| Compound | Symmetry | Method | Valence-band spin-splitting energy [meV] |
|---|---|---|---|
| W2MoSe4S2 | P3m1 | r²SCAN+SOC | 480 |